Compound & Space group & Case & Method & Result \\
\hline
TiMo2SnS8 & C2/m & +0.8% biaxial strain in the (001) plane & r²SCAN & longest S bond length in the first coordination shell 2.614 Å; strain component in the direction normal to (001) -0.333 % \\
SnSi5Ge6 & P3m1 & - & GGA-PBEsol & lattice parameter a 3.988 Å; unit-cell edge length c 19.61 Å; D$_{calc}$ 4.272 g/cc; average nearest-neighbor distance 2.418 Å \\
GeSi2O6 & C222 & -1.5% biaxial strain in the (001) plane, other dimensions held & GGA-PBEsol & average nearest-neighbor distance 1.621 Å; d$_{min}$(Si–first shell) 1.604 Å; longest Si bond length in the first coordination shell 1.612 Å \\
TaPb$_2$ScO$_6$ & Amm2 & +3.6% biaxial strain parallel to (010) & GGA-PBEsol & lowest zone-center optical phonon frequency (negative if imaginary) 46.86 cm^-1 \\